{"formula": "3C-SiC", "sg": "F-43m", "case": "Al on Si's site next to Al on Si's site, in its lowest form at each charge", "xc": "DD-r2SCAN", "remark": "not checked against measurements", "lowest eigenvalue of the elastic dipole tensor in charge state 0 (positive for lattice expansion) [eV]": 1.4, "intermediate eigenvalue of the elastic dipole tensor in charge state 0 (positive for lattice expansion) [eV]": 14.0, "elastic dipole tensor, max. principal value (q = 0, > 0 for expansion) [eV]": 16.6}